First-principles data

| Formula | System | Theory | Remark | Short lattice constant of the pseudocubic cell [Å] | b<sub>pc</sub> (a<sub>pc</sub> ≤ b<sub>pc</sub> ≤ c<sub>pc</sub>) [Å] | Length of the longest pseudocubic cell edge [Å] |
|---|---|---|---|---|---|---|
| orthorhombic antipolar HfO<sub>2</sub> (space group No. 61, Pbca) containing cadmium on 6.25% of its cation sites and charge-balancing oxygen vacancies on 3.12% of its O sites | fully relaxed, single Hf<sub>30</sub>Cd<sub>2</sub>O<sub>62</sub> SQS | r²SCAN+rVV10 | not checked against measurements | 4.986 | 5.084 | 5.231 |
| P42/nmc tetragonal Hf<sub>0.5</sub>Zr<sub>0.5</sub>O<sub>2</sub>, Ga on 6.25% of cation sites, compensating O vacancies on 1.56% of O sites | in-plane lattice fixed to the polar phase's (111) plane at 0% biaxial strain, most stable orientation of this phase, one Hf<sub>15</sub>Zr<sub>15</sub>Ga<sub>2</sub>O<sub>63</sub> special quasirandom structure | r2SCAN | not checked against measurements; the tetragonal cell is distorted, and is tetragonal only on average | 5.067 | 5.079 | 5.216 |
| antipolar o-phase of Hf<sub>0.5</sub>Zr<sub>0.5</sub>O<sub>2</sub> with space group P 2_1/b 2_1/c 2_1/a (Pbca) | in-plane lattice fixed to the polar phase's (001) plane at -3% biaxial strain, most stable orientation of this phase, one Hf<sub>16</sub>Zr<sub>16</sub>O<sub>64</sub> special quasirandom structure | PBEsol | not checked against measurements | 4.883 | 5.085 | 5.276 |
| P42/nmc tetragonal HfO<sub>2</sub>, La on 6.25% of cation sites, compensating O vacancies on 1.56% of O sites | fully relaxed, single Hf<sub>30</sub>La<sub>2</sub>O<sub>63</sub> SQS | LDA | not checked against measurements; the tetragonal cell is distorted, and is tetragonal only on average | 5.065 | 5.068 | 5.095 |
| Y/Ta-codoped HfO<sub>2</sub> in the antipolar Pbca phase, 12.5 cation% Y and 12.5 cation% Ta | fully relaxed, single Hf<sub>24</sub>Y<sub>4</sub>Ta<sub>4</sub>O<sub>64</sub> SQS | PBEsol | not checked against measurements | 5.012 | 5.069 | 5.228 |
| monoclinic (P21/c) HfO2 with Be on 3.12% of the cation sites and compensating vacancies on 1.56% of the O sites | clamped to the polar phase's (001) plane at +2% biaxial strain, in its own lowest orientation, one quasi-random Hf31BeO63 cell | PBEsol | not checked against measurements | 5.094 | 5.133 | 5.334 |
| P21/c ZrO<sub>2</sub> with 6.25% of the cations replaced by Tb, charge-balanced by O vacancies at 1.56% site concentration | fully relaxed, single Zr<sub>30</sub>Tb<sub>2</sub>O<sub>63</sub> SQS | LDA | not checked against measurements | 5.124 | 5.185 | 5.272 |
| orthorhombic antipolar Hf<sub>0.5</sub>Zr<sub>0.5</sub>O<sub>2</sub> (space group No. 61, Pbca) containing gadolinium on 6.25% of its cation sites and charge-balancing oxygen vacancies on 1.56% of its O sites | in-plane lattice fixed to the polar phase's (001) plane at 0% biaxial strain, most stable orientation of this phase, one Hf<sub>15</sub>Zr<sub>15</sub>Gd<sub>2</sub>O<sub>63</sub> special quasirandom structure | PBEsol | not checked against measurements | 5.053 | 5.078 | 5.259 |
| Ge-doped m-ZrO<sub>2</sub> (space group P21/c), 6.25 cat.% Ge, with uncompensated O vacancies at 1.56% of O sites | fully relaxed, single Zr<sub>30</sub>Ge<sub>2</sub>O<sub>63</sub> SQS | PBEsol | not checked against measurements | 5.118 | 5.195 | 5.308 |
| tetragonal P42/nmc ZrO<sub>2</sub> with Ga and Ta substituting 6.25% and 6.25% of the cations, respectively | fully relaxed, single Zr<sub>28</sub>Ga<sub>2</sub>Ta<sub>2</sub>O<sub>64</sub> SQS | PBEsol | not checked against measurements | 5.050 | 5.055 | 5.209 |
| antipolar orthorhombic Pbca ZrO<sub>2</sub> with a titanium cation fraction of 6.25% | in-plane lattice fixed to the polar phase's (001) plane at -2% biaxial strain, most stable orientation of this phase, one Zr<sub>30</sub>Ti<sub>2</sub>O<sub>64</sub> special quasirandom structure | PBEsol | not checked against measurements | 4.929 | 5.144 | 5.233 |
| Pbcn-phase HfO<sub>2</sub> with Pb substituting 3.12% of the cations, compensated by O vacancies at 1.56% of O sites | fully relaxed, single Hf<sub>31</sub>PbO<sub>63</sub> SQS | r2SCAN | not checked against measurements | 4.914 | 5.229 | 5.736 |
| P21/c ZrO<sub>2</sub> with 12.5% of the cations replaced by Al, charge-balanced by O vacancies at 3.12% site concentration | fully relaxed, single Zr<sub>28</sub>Al<sub>4</sub>O<sub>62</sub> SQS | r2SCAN | not checked against measurements | 5.088 | 5.191 | 5.281 |
| P42/nmc tetragonal Hf<sub>0.5</sub>Zr<sub>0.5</sub>O<sub>2</sub>, Ba on 3.12% of cation sites, compensating O vacancies on 1.56% of O sites | in-plane lattice fixed to the polar phase's (001) plane at +1% biaxial strain, most stable orientation of this phase, one Zr<sub>16</sub>Hf<sub>15</sub>BaO<sub>63</sub> special quasirandom structure | LDA | not checked against measurements; the tetragonal cell is distorted, and is tetragonal only on average | 5.043 | 5.049 | 5.269 |
| nitrogen-doped t-Hf<sub>0.5</sub>Zr<sub>0.5</sub>O<sub>2</sub> (P42/nmc), anion-site dopant fraction 3.12%, compensating oxygen-vacancy fraction 1.56% of O sites | fully relaxed, single Hf<sub>16</sub>Zr<sub>16</sub>O<sub>61</sub>N<sub>2</sub> SQS | r2SCAN | not checked against measurements | 5.082 | 5.089 | 5.192 |
| (Al, Si)-codoped Pbcn HfO<sub>2</sub> with 6.25% Al and 3.12% Si on the cation sublattice and 1.56% compensating vacancies on the O sublattice | fully relaxed, single Hf<sub>29</sub>Al<sub>2</sub>SiO<sub>63</sub> SQS | PBEsol | not checked against measurements | 4.892 | 5.128 | 5.582 |
| P42/nmc tetragonal Hf<sub>0.5</sub>Zr<sub>0.5</sub>O<sub>2</sub>, Ba on 6.25% of cation sites, compensating O vacancies on 3.12% of O sites | in-plane lattice fixed to the polar phase's (111) plane at -2% biaxial strain, most stable orientation of this phase, one Hf<sub>15</sub>Zr<sub>15</sub>Ba<sub>2</sub>O<sub>62</sub> special quasirandom structure | PBEsol | not checked against measurements; the tetragonal cell is distorted, and is tetragonal only on average | 5.100 | 5.113 | 5.200 |
| P42/nmc tetragonal ZrO<sub>2</sub>, Nd on 6.25% of cation sites, compensating O vacancies on 1.56% of O sites | in-plane lattice fixed to the polar phase's (111) plane at 0% biaxial strain, most stable orientation of this phase, one Zr<sub>30</sub>Nd<sub>2</sub>O<sub>63</sub> special quasirandom structure | r2SCAN | not checked against measurements; the tetragonal cell is distorted, and is tetragonal only on average | 5.126 | 5.152 | 5.222 |
| Sn-doped monoclinic HfO<sub>2</sub> (P21/c) with 25% of cation sites substituted | fully relaxed, single Hf<sub>24</sub>Sn<sub>8</sub>O<sub>64</sub> SQS | r²SCAN+rVV10 | not checked against measurements | 5.100 | 5.115 | 5.357 |
| HfO<sub>2</sub>:Al,F (antipolar Pbca, Al = 6.25% of cations, F = 3.12% of anions) | fully relaxed, single Hf<sub>30</sub>Al<sub>2</sub>O<sub>62</sub>F<sub>2</sub> SQS | r2SCAN | not checked against measurements | 4.994 | 5.055 | 5.197 |
| Hf<sub>0.5</sub>Zr<sub>0.5</sub>O<sub>2</sub> (Pbcn, SG 60) with cerium at 6.25% of cation sites | fully relaxed, single Hf<sub>15</sub>Zr<sub>15</sub>Ce<sub>2</sub>O<sub>64</sub> SQS | r²SCAN+rVV10 | - | 5.002 | 5.209 | 5.664 |
| Si-doped t-ZrO<sub>2</sub> (P42/nmc) at 12.5% of cation sites, with dopants filling successive neighbouring cation planes perpendicular to the polar-phase b axis | σ = 0, Zr<sub>28</sub>Si<sub>4</sub>O<sub>64</sub> supercell | r2SCAN | not checked against measurements | 5.004 | 5.082 | 5.168 |
| yttrium and tantalum co-doped ZrO<sub>2</sub>, monoclinic P21/c polymorph, 12.5% and 12.5% of cation sites respectively | fully relaxed, single Zr<sub>24</sub>Y<sub>4</sub>Ta<sub>4</sub>O<sub>64</sub> SQS | r2SCAN | not checked against measurements | 5.161 | 5.239 | 5.335 |
| P42/nmc tetragonal ZrO<sub>2</sub>, Mg on 3.12% of cation sites, compensating O vacancies on 1.56% of O sites | in-plane lattice fixed to the polar phase's (111) plane at +1% biaxial strain, most stable orientation of this phase, one Zr<sub>31</sub>MgO<sub>63</sub> special quasirandom structure | PBEsol | not checked against measurements | 5.088 | 5.088 | 5.192 |